Formula & Symmetry & Case & Theory & Mean atomic volume [Å³/atom] \\
\hline
AuAg3 & Pmmn & -1.2% uniaxial strain along [010] & PET-OMat-S (machine-learned potential) & 17.8 \\
AgCu2Sn & P3m1 & - & PW91 & 16.5 \\